| formula | symmetry | method | result |
|---|---|---|---|
| CuIn2 | Fddd | r2SCAN meta-GGA | mean Bader charge (Cu) -0.33 e; mean Bader charge (In) 0.16 e |
| LuPd5As | P4/mmm | r2SCAN meta-GGA | mean Bader charge (Lu) 1.70 e; mean Bader charge (Pd) -0.36 e; mean Bader charge (As) 0.13 e |
| La₂NiRuO₆ | No. 14 | r2SCAN+U | mean Bader charge (La) 2.16 e; mean Bader charge (Ni) 1.34 e; mean Bader charge (Ru) 1.79 e; mean Bader charge (O) -1.24 e |
| CeY₂I₆ | No. 12 | r2SCAN+rVV10 | mean Bader charge (Ce) 1.19 e; mean Bader charge (Y) 1.64 e; mean Bader charge (I) -0.74 e |
| Rb₃UF₈ | No. 139 | r2SCAN+U | mean Bader charge (Rb) 0.92 e; mean Bader charge (U) 3.20 e; mean Bader charge (F) -0.74 e |
| Na3Ag5Cl8 | R-3m | r2SCAN meta-GGA | mean Bader charge (Na) 0.88 e; mean Bader charge (Ag) 0.62 e; mean Bader charge (Cl) -0.72 e |
| Fr2PCl5 | I4mm | r2SCAN+rVV10 | mean Bader charge (Fr) 0.89 e; mean Bader charge (P) 1.28 e; mean Bader charge (Cl) -0.61 e |
| C₁₃H₈BrClFNO | No. 2 | r2SCAN+rVV10 | mean Bader charge (F) -0.70 e |
| Ca₆ZnIn₃ | No. 11 | r2SCAN meta-GGA | mean Bader charge (Ca) 1.24 e; mean Bader charge (Zn) -2.04 e; mean Bader charge (In) -1.80 e |
| Ni₂VS₄ | No. 74 | r2SCAN meta-GGA | mean Bader charge (Ni) 0.71 e; mean Bader charge (V) 1.55 e; mean Bader charge (S) -0.74 e |
| K₃Y₃TiS₈ | No. 166 | r2SCAN+rVV10 | mean Bader charge (K) 0.81 e; mean Bader charge (Y) 2.02 e; mean Bader charge (Ti) 1.93 e; mean Bader charge (S) -1.31 e |
| La₂AgAu₃ | No. 44 | r2SCAN meta-GGA | mean Bader charge (La) 1.66 e; mean Bader charge (Ag) -0.49 e; mean Bader charge (Au) -0.94 e |
| Y₁₀Si₃Se₇ | No. 12 | r2SCAN meta-GGA | mean Bader charge (Y) 1.74 e; mean Bader charge (Si) -2.18 e; mean Bader charge (Se) -1.55 e |
| C₈H₅Br₃FNO | No. 2 | r2SCAN+rVV10 | mean Bader charge (C) 0.31 e; mean Bader charge (H) 0.16 e; mean Bader charge (O) -1.19 e; mean Bader charge (N) -1.33 e; mean Bader charge (Br) -0.02 e; mean Bader charge (F) -0.69 e |
| C30H30CoN4O10 | P-1 | r2SCAN+rVV10 | mean Bader charge (N) -0.24 e; mean Bader charge (H) 0.10 e; mean Bader charge (Co) 1.43 e; mean Bader charge (C) 0.16 e; mean Bader charge (O) -0.83 e |
| LaSc5Al4 | P4/mmm | r2SCAN meta-GGA | mean Bader charge (La) -0.16 e; mean Bader charge (Sc) 1.16 e; mean Bader charge (Al) -1.41 e |
| Mg₃IrCu₂In₃ | No. 189 | r2SCAN meta-GGA | mean Bader charge (Mg) 1.57 e; mean Bader charge (Ir) -2.50 e; mean Bader charge (Cu) -0.73 e; mean Bader charge (In) -0.25 e |
| ScAl₂Ge | No. 123 | r2SCAN meta-GGA | mean Bader charge (Sc) 1.36 e; mean Bader charge (Al) -0.01 e; mean Bader charge (Ge) -1.34 e |
| Zr₁₂Zn₃In | No. 123 | r2SCAN meta-GGA | mean Bader charge (Zr) 0.47 e; mean Bader charge (Zn) -1.39 e; mean Bader charge (In) -1.51 e |
| Na₂TlIn₆ | No. 166 | r2SCAN meta-GGA | mean Bader charge (Na) 0.81 e; mean Bader charge (Tl) -0.06 e; mean Bader charge (In) -0.26 e |
| ThAm₂O₆ | No. 164 | r2SCAN meta-GGA | mean Bader charge (Th) 2.77 e; mean Bader charge (Am) 2.35 e; mean Bader charge (O) -1.25 e |
| LaMgRh | No. 62 | r2SCAN meta-GGA | mean Bader charge (La) 1.23 e; mean Bader charge (Mg) 1.35 e; mean Bader charge (Rh) -2.59 e |
| SbAs₃Te₆ | No. 11 | r2SCAN+rVV10 | mean Bader charge (Sb) 0.59 e; mean Bader charge (As) 0.18 e; mean Bader charge (Te) -0.19 e |
| K₂HgZn₃F₁₂ | No. 12 | r2SCAN meta-GGA | mean Bader charge (K) 0.93 e; mean Bader charge (Hg) 1.56 e; mean Bader charge (Zn) 1.63 e; mean Bader charge (F) -0.69 e |
| Y6AuTe3Se2 | C2/m | r2SCAN+rVV10 | mean Bader charge (Y) 1.72 e; mean Bader charge (Au) -2.70 e; mean Bader charge (Te) -1.48 e; mean Bader charge (Se) -1.60 e |
| Na₄PuO₅ | No. 87 | r2SCAN+U | mean Bader charge (Na) 0.87 e; mean Bader charge (Pu) 2.60 e; mean Bader charge (O) -1.21 e |
| Na2LaSbS4 | Imma | r2SCAN meta-GGA | mean Bader charge (Na) 0.87 e; mean Bader charge (La) 1.90 e; mean Bader charge (Sb) 1.29 e; mean Bader charge (S) -1.23 e |
| Dy(HCO₂)₃ | No. 160 | r2SCAN meta-GGA | mean Bader charge (Dy) 2.34 e; mean Bader charge (H) 0.14 e; mean Bader charge (C) 1.67 e; mean Bader charge (O) -1.29 e |
| BaNi₃Sb₂ | No. 12 | r2SCAN meta-GGA | mean Bader charge (Ba) 1.25 e; mean Bader charge (Ni) -0.17 e; mean Bader charge (Sb) -0.37 e |
| Sc₅RuAu₄ | No. 123 | r2SCAN meta-GGA | mean Bader charge (Sc) 1.62 e; mean Bader charge (Ru) -1.70 e; mean Bader charge (Au) -1.60 e |
| Mg₂Pd₆Cu | No. 136 | r2SCAN meta-GGA | mean Bader charge (Mg) 1.60 e; mean Bader charge (Pd) -0.55 e; mean Bader charge (Cu) 0.10 e |
| Sr₅Pd₂ | No. 15 | r2SCAN meta-GGA | mean Bader charge (Sr) 1.00 e; mean Bader charge (Pd) -2.50 e |